DFT results

(001)-oriented α-SrSi2 surface, 6.5 Å film by LAK (remark: doubtful: it includes the strain energy of another functional's geometry) → surface energy 0.9 J/m2
Au3CuSn4 in C2/m, (100) surface, 16.1 Å film by PBEsol → surface energy 1.0 J/m2
(11-20)-oriented HgZnSe2 surface in P3m1, 4.2 Å film by PET-OMat-S (machine-learned potential) → surface energy 0.1 J/m2
In2GaSbAs2 in P3m1, (11-20) surface, 8.8 Å film by PBE → surface energy 0.4 J/m2
(10-10)-oriented TaN surface in P-62m, 7.5 Å film by MACE-MPA-0 (machine-learned potential) → surface energy 1.8 J/m2
(11-20)-oriented wurtzite ZnSe surface in P63mc, 6.1 Å film by r2SCAN → surface energy 0.4 J/m2; vs lab value: ZnSe (F-43m): surface energy = 0.6 J/m² ((110) face, fracture energy, fracture experiments)
(110)-oriented B2 NiAl surface in Pm-3m, 18.2 Å film by PBE (remark: doubtful: it includes the strain energy of another functional's geometry) → surface energy 1.6 J/m2
(11-20)-oriented ScAlN2 surface in P3m1, 10.0 Å film by PET-OMat-S (machine-learned potential) → surface energy 1.3 J/m2
(001)-oriented MgFe2O3 surface in I4/mmm, 6.4 Å film by PBEsol → surface energy 1.1 J/m2
(100)-oriented LiFeAs surface in P4/nmm, 9.3 Å film by PBE (remark: doubtful) → surface energy 1.4 J/m2
(101)-oriented γ-TiAl surface, 6.9 Å film by r2SCAN → surface energy 1.9 J/m2
(100)-oriented PtNiAl2 surface in P21, 14.2 Å film by PBEsol → surface energy 1.8 J/m2